DFT results

cubic Cd2Ge (space group Fm-3m) was studied in DFT (LDA), where its bulk elastic modulus equals 64 GPa.